Computed values

Task: estimate the PET-OMAD-S+D3(BJ) (machine-learned potential) result for Cd₃ZnSe₄ (space group P2₁).
Answer: lowest zone-centre optic mode frequency (negative when imaginary) 29.44 cm^-1

Q: What does MACE-MPA-0+D3(BJ) (machine-learned potential) give for Sr₃CdNb₂O₉ (space group P3̄m1)?
A: The lowest zone-centre optic mode frequency (negative when imaginary) is -169.4 cm^-1.

Task: estimate the EAM (force field) result for tetrataenite (NiFe) (biaxially strained by -1.5% in the (001) plane).
Answer: lowest zone-centre optic mode frequency (negative when imaginary) 361.0 cm^-1

Task: estimate the MACE-MPA-0 (machine-learned potential) result for Lu₄Y₂O₉ (space group R3).
Answer: lowest zone-centre optic mode frequency (negative when imaginary) 89.61 cm^-1